## LuCu5S4 (Pmc2_1, No. 26)
DFT-r2SCAN results
magnetization M: 0.00 Bohr magnetons per atom

## Ti9Be4B8Te3 (P-62m)
DFT-r2SCAN results
magnetization M: 0.00 Bohr magnetons per atom

## La2HgThO6 (R-3m, No. 166)
DFT-HSE06 results
magnetization M: 0.00 Bohr magnetons per atom

## CuGaBr4 (P-42c, No. 112)
DFT-HSE06 results
magnetization M: 0.00 Bohr magnetons per atom

## HgBr4 (I4/m, No. 87)
r²SCAN+D4 results
magnetization M: 0.00 Bohr magnetons per atom

## YbScNiSi2 (C2/m, No. 12)
DFT-r2SCAN results
magnetization M: 0.00 Bohr magnetons per atom

## Yb4Sn2O (I4/mmm)
DFT-r2SCAN results
remark: the magnetic order is undecided
magnetization M: 0.00 Bohr magnetons per atom

## aluminum arsenite (Pnma, No. 62)
r²SCAN+rVV10 results
magnetization M: 0.00 Bohr magnetons per atom

## MgMnTe2 (P-4m2)
r²SCAN+rVV10 results
magnetization M: 0.00 Bohr magnetons per atom

## LaGd4N5 (R-3m, No. 166)
DFT-r2SCAN results
magnetization M: 2.80 Bohr magnetons per atom

## TiOs2Si2 (I4/mmm, No. 139)
DFT-PBE results
magnetization M: 0.00 Bohr magnetons per atom

## LiAgI2 (I4_1/amd, No. 141)
DFT-r2SCAN results
magnetization M: 0.00 Bohr magnetons per atom

## HfW2O8 (C2)
r²SCANh results
magnetization M: 0.00 Bohr magnetons per atom

## InAlF4 (C222_1, No. 20)
DFT-PBE results
magnetization M: 0.00 Bohr magnetons per atom

## Li3BS3 (R3c)
DFT-r2SCAN results
magnetization M: 0.00 Bohr magnetons per atom

## Ca2BC2N2(CN) (P1, No. 1)
DFT-r2SCAN results
magnetization M: 0.00 Bohr magnetons per atom